Compound & Symmetry & Case & Theory & Remark & Result \\
\hline
extra O atom at an interstitial site near the amorphous HfO2/amorphous In2O3 interface & - & inside the amorphous In2O3 film, 6.8 Å off interface 1, +2 state bonded to 1 indium and 2 oxygen, -2 state bonded to 4 indium & r²SCAN & one site in one model; one charge is only metastable; the glass itself may hold the carrier; includes a wider rearrangement of the stack; the defect moves or rebonds away from this site; its depth differs with its charge; the same calculation in HSE06 missed its lab check & 0/-2 CTL referenced to the VBM of amorphous In2O3 1.34 eV \\
SiH2CH3 at Ni-terminated Ni2Si(100) (δ phase, b < a < c axis convention) precovered by 5.7 CO per nm² & - & surface cell area 1.05 nm² & rev-vdW-DF2 & this method missed its lab check on clean surfaces; the layer rearranges into a higher form than its reference, and a lower one may exist & formation energy (gas-phase references: CH4, SiH4, H2) -0.94 eV; change in adsorption energy relative to the clean surface (positive = weaker binding) 0.81 eV \\
TiZrPb2O6 & R3m, #160 & Au_Zr defect & r²SCAN & the spin is unsure & number of unpaired spins in charge state +1 0.0; number of unpaired spins in charge state -2 1; number of unpaired spins in charge state -3 0.0 \\
amorphous indium-zinc oxide (1:3 In:Zn) & - & Zn atom (bonded to 3 O; 3.98 Å from the defect) at interstitial H (charge -1; as a hydroxyl; nearest metals Zn at 2.3 Å, Zn at 2.5 Å, Zn at 2.7 Å, In at 2.7 Å and In at 2.7 Å) & HSE06 on r2SCAN geometries & such values missed their lab check; a learned potential made the glass; it may ionize in a larger cell; metals trap two of the electrons, and in HSE06 such forms are almost never as stable as charge +1 & ⁶⁷Zn NMR quadrupolar coupling parameter C_Q 55.4 MHz \\